When the intrinsic stacking fault (ISF) on (111) in Ir (Fm-3m, #225) (under 3% tensile strain along the plane's normal, counting the work against that constant stress) is calculated with r2SCAN meta-GGA (remark: rough), the expansion normal to the fault is 0.03 Å.
We ran r2SCAN meta-GGA on the IDB*-type inversion domain boundary on the (10-10) plane of OZn (P6_3mc, #186) (under 3% compressive strain along the plane's normal, counting the work against that constant stress) and found that its expansion normal to the fault is 0.063 Å.